Computed values

Calculations on a short-circuited ZrN(111)/Al₀.₆₇Sc₀.₃₃N(0001)/ZrN(111) capacitor with a wurtzite film and N-terminated electrodes (thickness: 8 cation planes, alloy ordering: zigzag chains of the minority cation, electrodes: B1 ZrN strained to the film, model: abrupt, single-domain, interface: the one P points away from) with r2SCAN+rVV10 (remark: not checked against measurements; an electrode reconstructed) yield an areal density of contacts from the film's Sc to the electrode's Zr of 7.2 per nm², a shortest length of contacts from the film's Sc to the electrode's Zr of 3.36 Å and a mean length of contacts from the film's Sc to the electrode's Zr of 3.36 Å.